Computed values

formula & space group & functional & remark & E$_{mix}$ (ref. Cu$_{2}$RhI$_{6}$ and Ag$_{2}$RhI$_{6}$, both R-3) [meV atom⁻¹] \\
\hline
CuAgRhI6 & R3 & LDA & doubtful: it includes the strain energy of another functional's geometry & 3.481 \\